Computed values

an O vacancy with added 2 H near the interface of amorphous La2O3 on amorphous SiO2, 6.0 Å into the amorphous SiO2 from interface 1 / TASK (remark: one site in one model; shallow levels aren't counted) / q for E_VBM ≤ EF ≤ E_CBM in a-La2O3: 0.00 e